Calculated properties

1. diamond cubic Si, nickel–zinc complex (Ni_i–Zn_Si), net spin 2 μB at charge 0 and 1 μB at charge -1: HISS (remark: the spin is unsure; such barriers missed their lab check, and real ones can be far lower) Marcus capture barrier (electron capture at charge 0) 0.68 eV, Marcus capture barrier (hole capture at charge -1) 0.61 eV
2. amorphous In-Ga-Zn oxide (In:Ga:Zn = 4:2:3), O atom (of those within 4 Å) whose 1s level changes most at interstitial H (charge -1): LAK on r2SCAN geometries (remark: such values missed their lab check; a learned potential made the glass; some sites include a lasting rearrangement of the glass; most sites probably have a lower form) size of the quadrupole coupling C_Q of ¹⁷O (mean over 23 sites) 3.33 MHz, size of the quadrupole coupling C_Q of ¹⁷O (lowest of 23 sites) 1.33 MHz, size of the quadrupole coupling C_Q of ¹⁷O (highest of 23 sites) 5.21 MHz, scatter (1σ) of the size of the quadrupole coupling C_Q of ¹⁷O (over 23 sites) 1.19 MHz
3. 4H-SiC(0001), with one H on each top Si atom, band of the Si-H stretch of SiH bonded to three C (4 modes per cell) at the reacting site before the step Si-H* + SiMe3(NMe2) → Si-SiMe3* + HNMe2, 1.0 nm² cell: rev-vdW-DF2 (remark: not checked against measurements) infrared intensity (per cell, field normal to the surface) 59 km/mol
4. low-density non-crystalline InGaZnO4 (mass density 5.24 g/cm³), In atom (bonded to 6 O; 3.58 Å from the defect) at an O vacancy holding one H (charge +1; as H on metal; the missing O was bonded to 2 In and 1 Ga; nearest metals In at 2.0 Å, Ga at 2.0 Å, In at 2.1 Å, Ga at 3.0 Å and In at 3.5 Å): r²SCAN (remark: such values missed their lab check, which had only other elements; a learned potential made the glass) quadrupole coupling C_Q of ¹¹⁵In 267 MHz, field-gradient asymmetry η 0.70
5. clean Mo(110), reaction [C4H9S]* + Mo(cht)(CO)3 → [C4H9S]Mo(cht)(CO)2* + CO (Mo(cht)(CO)3 = tricarbonyl(cycloheptatriene)molybdenum) at a full inhibitor layer of butanethiol (bound by BuSH → C4H9S* + ½ H2; 5.9 per nm²), 1.54 nm² cell, gas at 10 Pa: transition-state theory on r2SCAN+rVV10 (remark: not checked against measurements; a higher saddle may lie on the way; a spectator ligand has slipped on or left its metal; from a constrained structure, not a true saddle; the products lie above the transition state; the separated products may be too high; with estimated vibrations) log10 of the net rate per site in s⁻¹, ignoring competing reactions (150 °C) -26.3, log10 of the net rate per site in s⁻¹, ignoring competing reactions (250 °C) -21.2, log10 of the net rate per site in s⁻¹, ignoring competing reactions (350 °C) -17.9
6. gas-phase reaction Ru(cod)(CO)3 → Ru(cod)(CO)2 + CO, cod: 1,5-cyclooctadiene: a collision-limit estimate on ωB97M-V//PBE0-D3(BJ) with Lindemann falloff (remark: not checked against measurements) log10 of an upper bound on the rate constant in s⁻¹ (300 °C, in 100 Pa of N2) 5.7
7. β-Si3N4(0001) with 6.0 NH2 and 6.0 NH per nm², band of the bend of NH bonded to two Si (mixed with the Si-N stretch of NH2 bonded to Si; the 3rd highest in wavenumber of 4 such; one mode per cell) at the reacting site after the step N-HfCl3* + NH3 → N-HfCl2(NH2)* + HCl (earlier: HfCl4 binds at N-H and loses Cl as HCl), 1.5 nm² cell: r2SCAN+rVV10 (remark: such values missed their lab check in r2SCAN+rVV10; the product may have lower forms) harmonic wavenumber 828 cm-1
8. clean (100) surface of TiN, tetrakis(dimethylamido)molybdenum adsorbed on a full inhibitor layer of aniline (bound by aniline → C6H6N* + ½ H2; 4.5 per nm²), less one molecule per cell,, 1.78 nm² cell, gas at 10 Pa: transition-state theory on r2SCAN+rVV10 (remark: not checked against measurements; with estimated vibrations) log10 of the equilibrium fractional coverage by the intact molecule, ignoring reactions (250 °C) -8.2
9. Al at the coincidence interface of Rh(111) with Al-terminated α-Al2O3(0001), one solute atom per 0.75 nm², matched at 3:1 surface cells, rotated by 30°, Al2O3 strained by -2.2% and -2.2%: GGA-PBEsol (remark: the same calculation in r2SCAN missed its lab check; an idealized interface, with no sites tried inside the Al2O3; the cell's two interfaces act on each other across the thin layer) Rice-Wang change in the work of separation per solute atom (negative if embrittling) (solute on the Rh fracture surface) 0.09 eV
10. precursor complex for the gas-phase In(CH3)3 + SiH2 → In(SiH2CH3)(CH3)2 insertion, singlet: ωB97X-D3(BJ) In-C distance (bond that the reaction breaks) 2.19 Å, In-C Mayer bond order (bond that the reaction breaks) 0.87, In-Si distance (bond that the reaction forms) 4.60 Å, In-Si Mayer bond order (bond that the reaction forms) 0.05, Si-C distance (bond that the reaction forms) 2.50 Å, Si-C Mayer bond order (bond that the reaction forms) 0.32
11. interstitial H near the interface of SiO2 on Si(001) under 1.5% biaxial compression, 8.3 Å into the Si from interface 1, bonded to 2 Si at charge +1, bonded to 1 Si at charge -1: HISS (remark: one site in one model; shallow levels aren't counted) stable charge with the Fermi level at the VBM of Si 1 e, stable charge with the Fermi level at the CBM of Si -1 e
12. clean Ru(0001), bis(cyclopentadienyl)ruthenium adsorbed on a full inhibitor layer of 3-hexyne (bound by hexyne → C6H9* + ½ H2; 3.2 per nm²), 1.57 nm² cell: rev-vdW-DF2//r2SCAN+rVV10 (remark: not checked against measurements) molecular adsorption energy (negative if bound) -0.57 eV
13. m-HfO2, molybdenum interstitial (Mo_i), net spin 2 μB at charge +4 and 1 μB at charge +3: HSE (remark: the spin is unsure; an unsure charge correction; the host also self-traps holes; such values missed their lab check) emission width at 0 K (hole capture at charge +3) 0.49 eV
14. clean Ir(111), surface Ir atom (bonded to H and 9 Ir; 0.1 Å above the adsorbate-free surface's top heavy atom) beside intact adsorbed SiH(NMe2)3, coverage 0.98 per nm²: RPBE ΔSCF on r2SCAN+rVV10 geometries (remark: its lab check passed, but had no case like this; at best metastable, as a reacted form is lower) core-level Ir 4f7/2 binding energy (from the Fermi level, calibrated to one measured line) 60.57 eV, core-level Ir 4f7/2 binding-energy shift (relative to the substrate's own line) -0.24 eV
15. gaseous PI2⁻, anion of: phosphorus diiodide: ωB97M-V//ωB97X-D3(BJ) ground-state spin multiplicity 1
16. gas-phase reaction e + CH3CHFCH3 → CH3⁺ + CH3CHF + 2e, parent molecule: 2-fluoropropane: PBE0-D3(BJ)//ωB97X-D3(BJ) thermochemical threshold energy at 0 K 13.74 eV
17. the midpoint of the slip by 1/2[1-11] on (110) in a random bcc W0.25Ta0.75 alloy, without segregation: PBEsol on r2SCAN geometries (remark: not checked against measurements) generalized stacking fault energy 1025 mJ/m²
18. wurtzite GaN [P6_3mc], copper atom occupying a gallium lattice site (Cu_Ga), charge -1, 1 unpaired electron, no free-carrier scattering, 1e20 defects/cm³: HSE06 (partly with r2SCAN force constants) + T-matrix and Boltzmann transport (remark: the same calculation in r2SCAN missed its lab check on dopants that give free carriers; the defect's scattering is probably a little low; leaves out scattering by the defect's spin or reorientation) mean phonon-defect scattering rate from the force-constant change alone (1 THz) 1.8 ns⁻¹, mean phonon-defect scattering rate from the force-constant change alone (1.5 THz) 12 ns⁻¹, mean phonon-defect scattering rate from the force-constant change alone (2 THz) 59 ns⁻¹, mean phonon-defect scattering rate from the force-constant change alone (3 THz) 150 ns⁻¹, mean phonon-defect scattering rate from the force-constant change alone (4 THz) 110 ns⁻¹, mean phonon-defect scattering rate from the force-constant change alone (6 THz) 46 ns⁻¹
19. free-standing TiO2(100) thin film (rutile, P42/mnm, 6 cation layers), in-plane lattice relaxed, with areas as cut, bare: HSE06 on r2SCAN+rVV10 geometries (remark: not checked against measurements; these methods wrongly put other TiO2 phases below rutile) energy relative to the bulk rutile (P42/mnm) phase 204.3 meV per cation
20. amorphous InGaZnO_x (In/Ga/Zn molar ratio 2/1/1), O atom (bonded to 1 In, 1 Ga and 1 Zn at 1.88 to 2.06 Å), defect-free, quenched sample 2: r²SCAN (remark: such values missed their lab check; a learned potential made the glass) quadrupole coupling C_Q of ¹⁷O 3.66 MHz, field-gradient asymmetry η 0.43
21. MoC [P-6m2]: r2SCAN+rVV10 on rescaled r2SCAN geometries energy of formation -0.21 eV per atom [lab value: formation enthalpy = -8.4 kJ/mol (simple hexagonal, 298 K)]
22. aqueous-phase rupture of the Si–O linkage by the HF2⁻ ion in aluminum silicate modeled as the cluster Si(OH)3-OAl(OH)2(H2O), 3 further explicit waters, etchant at 1 mol/L, associative path: ωB97M-V/SMD//B3LYP-D4 (remark: this method missed its lab check; includes the metal's uptake of water; the metal may hold too few waters; forms with a further bridge, which can be much lower, were left out) Gibbs energy of the product complex relative to the separated reactants (25 °C) -11.2 kJ/mol
23. polar orthorhombic (Pca21) Hf0.5Zr0.5O2 with Al on 12.5% of the cation sites and Ta on 12.5% of the cation sites, stress-free, one quasi-random Hf12Zr12Al4Ta4O64 cell, uniform polarization reversal with oxygen crossing the cation planes, through Pbcm: GGA-PBEsol (remark: the same calculation in r2SCAN+rVV10 missed its lab check; real films switch at far lower fields) intrinsic coercive field from the path's steepest slope (forward) 15.4 MV/cm, intrinsic coercive field from the path's steepest slope (backward) 16.4 MV/cm
24. amorphous-phase In2O3, O atom (bonded to 4 In; 2.35 Å from the defect) at an O vacancy (charge +2; the missing O was bonded to 3 In; nearest metals In at 2.2 Å, In at 2.6 Å, In at 2.7 Å, In at 3.4 Å and In at 3.7 Å): r²SCAN (remark: not checked against measurements; a learned potential made the glass; includes a lasting rearrangement of the glass; without the cell's charged background, about 0.2 eV higher per unit of positive charge; with the core hole its sign may differ) initial-state O 1s binding-energy shift (relative to its element's mean in the defect-free film) 0.83 eV, initial-state O 1s binding-energy shift (relative to the same atom without the defect) 0.61 eV